Calculated properties

compound	symmetry	system	method	remark	result
tetragonal ordered Hf0.5Ti0.5O2	I4_1md, #109	(001) plane strained biaxially by +1.5%	TPSS	-	hole mass (harmonic mean over directions) 2.634 m_e; energy relative to the unstrained cell 5.121 meV/atom; mean in-plane stress, positive in tension 5.120 GPa
tetragonal ordered PbZr0.5Ti0.5O3	P4/mmm, #123	pressurized to 2.5 GPa	PBEsol	-	hole mass (harmonic mean over directions) 0.416 m_e
orthorhombic ordered Hf0.5Zr0.25Ti0.25O2	Amm2, #38	-	PBEsol	doubtful	hole mass (harmonic mean over directions) 1.785 m_e
InI	-	sheet	PBE	-	hole mass (harmonic mean over directions) 0.279 m_e